## trigonal CdHg₅S₄Te₂ (P3m1), +1% uniaxial strain along [11-20]
Stillinger-Weber (force field) results
E_strain: 0.429 meV per atom
σ_uniaxial (tensile > 0): 0.505 GPa

## rhombohedral InBPSb (R3m), -0.5% uniaxial strain along [0001]
PBEsol results
E_strain: 0.333 meV per atom
σ_uniaxial (tensile > 0): -0.857 GPa

## tetragonal YVO₄ (I4₁/amd), -4.5% biaxial strain in the (001) plane, other dimensions held
PBEsol results
E_strain: 59.04 meV per atom
average in-plane stress (tensile positive): -18.18 GPa

## tetragonal Ba₄CaTe₅ (I4/mmm), +2.4% biaxial strain in the (110) plane
r²SCAN results
E_strain: 11.25 meV per atom
average in-plane stress (tensile positive): 1.674 GPa

## rhombohedral KNa₂LaI₆ (R3), +1.5% biaxial strain in the (0001) plane, other dimensions held
r²SCAN results
E_strain: 1.679 meV per atom
average in-plane stress (tensile positive): 0.398 GPa

## rhombohedral Pb₂CdSnSe₄ (R3m), +1.6% uniaxial strain along [0001], other dimensions held
SCAN+rVV10 results
E_strain: 0.936 meV per atom
σ_uniaxial (tensile > 0): 0.685 GPa

## trigonal B₄N₂PAs (P3m1), +1.5% shear strain between [11-20] and [0001]
HSE06 results
E_strain: 1.024 meV per atom
shearing stress (τ): 2.398 GPa

## cubic ScRhZn₄ (F-43m), +2.4% uniaxial strain along [001]
PBEsol results
E_strain: 5.254 meV per atom
σ_uniaxial (tensile > 0): 4.910 GPa

## tetragonal Be₂STe (I-42d), +3.6% biaxial strain in the (001) plane
r²SCAN results
E_strain: 18.53 meV per atom
average in-plane stress (tensile positive): 4.313 GPa

## InAlN2 (R-3m), -0.8% biaxial strain in the (11-20) plane
LDA results
E_strain: 2.053 meV per atom
average in-plane stress (tensile positive): -4.064 GPa

## AlBAs2 (R3m), -1% uniaxial strain along [1-100]
r²SCAN results
E_strain: 0.919 meV per atom
σ_uniaxial (tensile > 0): -1.593 GPa

## rhombohedral Cd₂Zn₃S₂Se₃ (R3m), +2% biaxial strain in the (11-20) plane
PET-OMAD-S (machine-learned potential) results
E_strain: 6.152 meV per atom
average in-plane stress (tensile positive): 2.090 GPa

## CdSiP2 (I-42d), +1% biaxial strain in the (100) plane
PBEsol results
E_strain: 1.501 meV per atom
average in-plane stress (tensile positive): 1.141 GPa

## rhombohedral InGa₃AlSb₅ (R3m), +2% biaxial strain in the (0001) plane
vdW-DF-cx results
E_strain: 7.141 meV per atom
average in-plane stress (tensile positive): 1.846 GPa

## 3R-MoSSe (R3m), +1.5% biaxial strain in the (0001) plane, other dimensions held
rev-vdW-DF2 results
E_strain: 6.140 meV per atom
average in-plane stress (tensile positive): 3.495 GPa

## low-pressure Mg₃BN₃, -1.5% biaxial strain in the (0001) plane
PET-MAD-S 1.6 (machine-learned potential) results
E_strain: 3.804 meV per atom
average in-plane stress (tensile positive): -3.365 GPa

## zinc-blende CdS (F-43m), +1% uniaxial strain along [001]
PBEsol results
E_strain: 0.196 meV per atom
σ_uniaxial (tensile > 0): 0.265 GPa

## triclinic K₂SnSe₃ (P-1), -1.5% biaxial strain in the (001) plane, other dimensions held
r²SCAN results
E_strain: 1.838 meV per atom
average in-plane stress (tensile positive): -0.599 GPa

## tetragonal Ga₂Se₃ (I4₁md), +2.4% biaxial strain in the (001) plane
SOGGA results
E_strain: 6.281 meV per atom
average in-plane stress (tensile positive): 1.591 GPa

## hexagonal BaSi₂ (P6/mmm), -1% uniaxial strain along [11-20]
MACE-MPA-0 (machine-learned potential) results
E_strain: 0.301 meV per atom
σ_uniaxial (tensile > 0): -0.390 GPa

## cubic Mn₂CoIn (F-43m), -1.5% biaxial strain in the (111) plane
CHGNet 0.3.0 (machine-learned potential) results
remark: not the ground state
E_strain: 3.473 meV per atom
average in-plane stress (tensile positive): -2.598 GPa

## tetragonal LaTaO₄ (I4₁/a), +3.6% biaxial strain in the (001) plane, other dimensions held
PBEsol results
E_strain: 31.52 meV per atom
average in-plane stress (tensile positive): 9.119 GPa

## RbK5P2 (P3m1), +0.75% biaxial strain in the (0001) plane
Hartree-Fock results
E_strain: 0.473 meV per atom
average in-plane stress (tensile positive): 0.251 GPa

## Mg2CdO3 (P-3m1), +0.8% biaxial strain in the (10-10) plane
mBEEF results
E_strain: 1.201 meV per atom
average in-plane stress (tensile positive): 2.540 GPa

## half-Heusler TaRuSb, +2.4% uniaxial strain along [001]
LDA results
E_strain: 6.171 meV per atom
σ_uniaxial (tensile > 0): 4.552 GPa

## monoclinic BaTaNbO₆ (Cm), +1.5% uniaxial strain along [001]
r²SCAN results
E_strain: 1.318 meV per atom
σ_uniaxial (tensile > 0): 1.747 GPa

## montroydite (HgO), +2.25% shear strain between [100] and [001]
r2SCAN+D3(BJ) results
E_strain: 0.287 meV per atom
shearing stress (τ): 0.251 GPa

## monoclinic CdSnO₃ (P2₁/m), -0.75% uniaxial strain along [010]
MACE-MPA-0 (machine-learned potential) results
E_strain: 0.391 meV per atom
σ_uniaxial (tensile > 0): -1.081 GPa

## tetragonal InBSb₂ (P-4m2), +2% uniaxial strain along [100]
HSE06 results
E_strain: 2.975 meV per atom
σ_uniaxial (tensile > 0): 1.828 GPa

## L12 MnNi₃ (Pm-3m), -1% uniaxial strain along [110]
MEAM (force field) results
E_strain: 0.726 meV per atom
σ_uniaxial (tensile > 0): -2.089 GPa

## tetragonal CeSnO₄ (P4/mmm), -1.5% biaxial strain in the (001) plane
SevenNet-l3i5 (machine-learned potential) results
E_strain: 7.584 meV per atom
average in-plane stress (tensile positive): -6.482 GPa

## monoclinic Mg₂AgZn₂Hg (C2/m), +1.5% biaxial strain in the (001) plane
HSE06 results
remark: doubtful
E_strain: 3.673 meV per atom